DFT results

With rev-vdW-DF2, we obtain for WTaTe4 in P-6m2 an a-axis length of 3.605 Å and a unit cell dimension c of 13.96 Å.
Calculations on O4ScTa in P21 with MACE-MPA-0 (machine-learned potential) yield a bulk modulus K of 203 GPa.
Calculations on a two-dimensional structure of 1T-HfSe2 in P-3m1 (1 layer) with LAK yield an ionisation energy of 5.86 eV.
With MS2, we obtain for α-GeTe (11-20) in R3m (12.7 Å film) an ionisation energy of 4.89 eV.
With PET-OMat-S (machine-learned potential), we obtain for Sn3GeTe3Se in R3m a ΔEf of -0.27 eV atom⁻¹.
Calculations on a sheet of LaYTe6 in Amm2 (2 layers) with PBE+D3(BJ) yield a mean nearest-neighbor separation of 3.125 Å, an out-of-plane distance between the outermost atoms of 22.10 Å and an average layer spacing d_avg of 12.84 Å.
With GGA-PBE, we obtain for Si substituting for Ge in rutile GeO2 in P42/mnm (1 in 8) an a-axis length of 4.455 Å, a unit cell dimension c of 2.880 Å, an average nearest-neighbor distance at the 6-coordinate dopant site of 1.830 Å and a volumetric strain based on volume per atom of -2.280 %.
Calculations on the (11-20) surface of CdSnSbBi in R3m (9.4 Å film) with PBE+D3(BJ) (remark: doubtful: it includes the strain energy of another functional's geometry) yield a γ_surf of 0.53 J m-2.
With GGA-PBE, we obtain for pyrite-type Bi2Pt (001) (6.8 Å film) a γ_surf of 0.51 J m-2.
With PW91, we obtain for PbSSnTe in R3m (remark: doubtful: the gap is so narrow that the bands may be inverted) a hole eff. mass (directional harmonic avg.) of 0.100 m_e.
With HSE, we obtain for a sheet of W2S3Se in P2/m (2 layers) a calculated smallest valence-to-conduction band gap at the same k-point of 2.111 eV.
With GGA-PBEsol, we obtain for the (110) surface of MnFeAl2 in P4/mmm (4.0 Å film) a mean nearest-neighbor separation of 2.553 Å, a z_max − z_min of the slab's atomic positions of 2.648 Å and a minimum distance between any two atoms of 2.548 Å.